First-principles data

crystal  space group  case  theory  remark  result
triclinic C4 Hf1 Mo1 Zr2  No. 2  Ge substituting for C (next to 2 Hf, 1 Mo and 3 Zr), substitution level 1/16  r²SCAN  -  density of states within about 0.4 eV of the Fermi energy 0.327 states/eV per atom
hexagonal Mg1 Mn2 Se6 Zn3  No. 189  -  GGA-PBEsol  -  density of states within about 0.4 eV of the Fermi energy 0.109 states/eV per atom; spin polarisation near the Fermi level 34.72 %; highest spin magnetic moment among all atomic sites 4.112 μB
triclinic Al4 Ga3 In1 P8  No. 1  -  r²SCAN  -  unit-cell parameter a 3.903 Å; b-axis length 8.726 Å; lattice constant c 10.33 Å
Li2BaAs2  I4/mmm  Mg substituting for Li, 1 in 18  TASK  -  highest spin magnetic moment among all atomic sites 0.026 μB
BiAs3Se3O4  Amm2  -  GGA-PBEsol  -  heat of formation -0.57 eV atom⁻¹
triclinic As1 Cu1 O4 Pb1 (010)  No. 2  film thickness 11.4 Å  HSE  -  calculated smallest direct gap 3.344 eV
triclinic B1 Bi1 S4 Sr1  No. 2  neutral antisite S on the Bi sublattice, 28-atom host supercell  r²SCAN+rVV10  -  total spin magnetic moment of the cell 1 μB; highest spin magnetic moment among all atomic sites 0.243 μB
triclinic As3 Ga3 In1 P1 (010)  No. 1  film thickness 6.0 Å  HSEsol  -  calculated bandgap energy 0.90 eV
tetragonal Ag3 Ru1 Sc4 (110)  No. 123  film thickness 9.2 Å  PET-MAD-S 1.6 (machine-learned potential)  -  surface energy γ 1.44 J m-2
rhombohedral ordered ZnS0.5Te0.5 (11-20)  No. 160  film thickness 4.0 Å  GGA-PBEsol  -  surface energy γ 0.25 J m-2
monoclinic Ag1 Cu1 O2 (001)  No. 14  film thickness 9.6 Å  MACE-MPA-0 (machine-learned potential)  -  surface energy γ 0.64 J m-2
tetragonal Al1 Ga2 In1 Sb4  No. 115  Zn substituting for In, substitution level 1/4  HSE  -  calculated widest gap in the density of states around EF 0.788 eV; calculated gap between the highest occupied and lowest unoccupied levels 0.000 eV
tetragonal Ca1 Ge1 Pt2 Si1  No. 129  -  GGA-PBEsol  -  heat of formation -0.91 eV atom⁻¹
monoclinic ordered TiSi0.5Ge1.5  No. 6  -  SG4  -  mean atomic volume 15.2 Å3/atom
CaRu4Sn6  I-42m  (001) surface, 4.9 Å film  r²SCAN  -  mean nearest-neighbour distance 2.773 Å; z_max − z_min of the slab's atomic positions 3.817 Å; smallest interatomic separation 2.709 Å
trigonal Au2 Ca1 Ga2 Sr1 (11-20)  No. 164  film thickness 9.1 Å  vdW-DF3-opt2  -  electron work function 3.56 eV
monoclinic Ge3 Se2 Te1 (010)  No. 11  film thickness 8.1 Å  HSE  -  EA 4.04 eV
monoclinic Au3 Sb1 Sn2 (110)  No. 15  film thickness 13.1 Å  MS-B86bl  doubtful: it includes the strain energy of another functional's geometry  surface energy γ 0.66 J m-2
orthorhombic Cs2 Sb1 Tl1  No. 44  -  HISS+SOC  -  calculated smallest direct gap 0.659 eV
Pt10GeSi4  P-1  Sn substituting for Si (site 2 of 2), 1 in 8  r²SCAN+SOC  -  density of states within about 0.4 eV of the Fermi energy 0.222 states/eV per atom
Sr3Ru4Sn4  I-42m  neutral Ru vacancy, 33-atom cell, from the pure elements  PET-MAD-S 1.6 (machine-learned potential)  -  defect formation energy 0.72 eV
orthorhombic ordered In0.5Al0.5N  No. 31  neutral N self-interstitial, 32-atom host supercell  r²SCAN+D4  -  total spin magnetic moment of the cell 1 μB; highest spin magnetic moment among all atomic sites 0.339 μB
trigonal C3 Hf2 Ti1  No. 164  B substituting for C (site 3 of 4), substitution level 1/24  GGA-PBEsol  -  density of states within about 0.4 eV of the Fermi energy 0.172 states/eV per atom
monoclinic Al2 Se5  No. 12  -  HSE06+D3  -  average electron effective mass 0.28 m_e